Calculated properties

## WS3 [P4/ncc]
RPBE results
remark: doubtful: it includes the strain energy of another functional's geometry
structural energy difference relative to the P6/mmm form: -244.3 meV per atom